{"formula": "adsorbed NH₂ on CoAl(110) (mixed Al/Co termination, I precoverage 3.3 nm⁻²)", "case": "0.91 nm² cell", "xc": "rev-vdW-DF2", "remark": "this method missed its lab check on clean surfaces", "formation energy with NH₃(g) and H₂(g) as reference states [eV]": -0.74, "ΔΔE_ads vs. clean surface (positive = weaker binding) [eV]": -0.12}
{"formula": "CHC(O)CCHO adsorbed on Ir(100)", "xc": "optB88-vdW//rev-vdW-DF2", "remark": "the same calculation in rev-vdW-DF2 missed its lab check", "formation energy referenced to gas-phase CH₄, H₂O and H₂ [eV]": 3.96}
{"formula": "Ti(N(CH3)2)3Cp adsorbed on Si-terminated C54-TiSi2(111) precovered with 7.7 CH3 per nm²", "case": "1.82 nm² cell", "xc": "r²SCAN+rVV10//rev-vdW-DF2", "remark": "the same calculation in rev-vdW-DF2 missed its lab check on clean surfaces", "energy of formation from gaseous Ti(N(CH₃)₂)3Cp [eV]": -0.73}
{"formula": "interstitial H near the orthorhombic Hf₀.₅Zr₀.₅O₂(100)/amorphous Al₂O₃ interface", "case": "1.4 Å into the orthorhombic Hf0.5Zr0.5O2 from interface 1, bonded to 1 O + 1 Zr at charge +1, bonded to 2 Hf + 1 Zr at charge -2, Fermi level at the VBM of orthorhombic Hf0.5Zr0.5O2, against H2 molecules", "xc": "HISS", "remark": "one site in one model; not checked against measurements", "formation energy of the +1 charge state [eV]": -3.60, "formation energy of the -1 charge state [eV]": 5.77, "formation energy of the -2 charge state [eV]": 12.46}
{"formula": "near-interfacial O_i defect in the SiO₂-on-4H-SiC(112̄0) structure", "case": "0.8 Å into the amorphous SiO2 from interface 1, bonded to 2 Si at charge +1, bonded to 2 Si at charge -2, Fermi level at the VBM of 4H-SiC, against O2 molecules", "xc": "r2SCAN", "remark": "one site in one model; its rebonding leaves an atom further out short of a bond; the defect moves or rebonds away from this site; its depth differs with its charge; not checked against measurements", "formation energy of the -1 charge state [eV]": 0.52}
{"formula": "interstitial O in amorphous InGaZnO4 of low density (5.24 g/cm³)", "case": "at a site where it rests at charge 0 as a peroxide ion, with O bonded to Ga at 1.93 Å, Zn at 2.25 Å, In at 2.48 Å, and O bonded to Zn at 2.11 Å, In at 2.15 Å, Zn at 2.38 Å, Fermi level at the conduction band minimum, against ½O2", "xc": "HSE06 (relaxed in HSE06)", "remark": "a learned potential made the glass; not checked against measurements, and a related check on crystals missed; one site in one model; includes a lasting rearrangement of the glass", "energy required to form the defect in charge state -2 [eV]": -1.88}
{"formula": "N-on-O substitution near the SiO₂/polar GaN interfaces", "case": "1.2 Å into the amorphous SiO2 from interface 2, the N face, (000-1), of GaN against SiO2, at a site bonded to 2 Si, Fermi level at the VBM of GaN, against N2 molecules and O2 molecules", "xc": "HSE06", "remark": "one site in one model; includes a wider rearrangement of the stack; not converged with the cell's size; not checked against measurements", "formation energy of the +3 charge state [eV]": 1.72, "formation energy of the +2 charge state [eV]": 1.05, "formation energy of the +1 charge state [eV]": 1.53}
{"formula": "C₂H₅(ads) on Rh(111) at a preadsorbed hfac coverage of 1.3 nm⁻²", "case": "1.57 nm² cell, hfac: hexafluoroacetylacetonate", "xc": "r²SCAN+rVV10//rev-vdW-DF2", "remark": "the same calculation in rev-vdW-DF2 missed its lab check on clean surfaces; the slab's lower magnetic state isn't used", "formation energy with CH₄(g) and H₂(g) as reference states [eV]": 0.76}
{"formula": "Si vacancy near the SiO₂/relaxed Si₀.₂₅Ge₀.₇₅(001) interface", "case": "1.0 Å into the Si0.25Ge0.75 from interface 1, at a site bonded to 1 Ge + 1 O + 2 Si, Fermi level at the VBM of Si0.25Ge0.75, against Si", "xc": "r2SCAN", "remark": "one site in one model; includes a wider rearrangement of the stack; not converged with the cell's size; not checked against measurements", "formation energy of the -2 charge state [eV]": 2.92}
{"formula": "SiH₃SiH₂SiH₂ adsorbed on the Si-terminated Mo₃Si(110) surface pre-covered by 7.4 Br nm⁻²", "case": "1.35 nm² cell", "xc": "RPBE//rev-vdW-DF2", "remark": "the same calculation in rev-vdW-DF2 missed its lab check on clean surfaces", "formation energy with SiH₄(g) and H₂(g) as reference states [eV]": 1.52}
{"formula": "In-vacancy defect near the interface between Al₂O₃ and In₀.₅Ga₀.₅As(110)", "case": "2.6 Å into the In0.5Ga0.5As from interface 2, the lower (110) face of In0.5Ga0.5As against Al2O3, at a site bonded to 4 As, Fermi level at the VBM of In0.5Ga0.5As, against tetragonal In", "xc": "HSE06", "remark": "one site in one model; includes a wider rearrangement of the stack; the defect moves or rebonds away from this site; a charge may be bound only by the small cell; an unsure charge correction; a hybrid's energy for a metal is a doubtful reference; not checked against measurements", "formation energy of the -3 charge state [eV]": 2.76}
{"formula": "SiH3SiH2 adsorbed on Mo(110) precovered with 2.3 (Cp) per nm²", "case": "1.75 nm² cell", "xc": "r²SCAN+rVV10//rev-vdW-DF2", "remark": "the same calculation in rev-vdW-DF2 missed its lab check on clean surfaces; an adsorbate has partly split; an adsorbed state may be short-lived", "formation energy with SiH₄(g) and H₂(g) as reference states [eV]": -4.05}
{"formula": "RuO(EtCp) adsorbed on Ru(10-15) precovered with 11.8 O per nm²", "case": "1.35 nm² cell", "xc": "r²SCAN+rVV10//rev-vdW-DF2", "remark": "the same calculation in rev-vdW-DF2 missed its lab check on clean surfaces; the layer rearranges into a higher form than its reference, and a lower one may exist; the search may have missed a lower arrangement of the layer", "formation energy ΔE_f with respect to solid ruthenium and gaseous CH₄, H₂O and H₂ [eV]": 8.00}